Simulation summary

DFT-PBEsol run on zinc-blende GaN (F-43m), (110) surface, 9.5 Å film finished: mean nearest-neighbour distance = 1.905 angstrom, film thickness (nucleus to nucleus) = 8.030 angstrom, minimum distance between any two atoms = 1.844 angstrom
DFT-r2SCAN run on Co2RhRu2(11-20) surface (R3m), film thickness 5.2 Å finished: electronic DOS in a window of about ±0.2 eV centered on the Fermi energy = 1.276 states/eV per atom, DOS spin polarization near EF = -1.01 %, maximum local spin moment = 2.076 μB